Simulation summary

SevenNet-l3i5 (machine-learned potential) gives Sr2PbSnO (space group P4/mmm) (remark: doubtful: the cell and its end members may not have kept one structure) an energy of mixing from Sr3SnO and Pb3SnO in the Pm-3m structure of -88.84 meV/atom.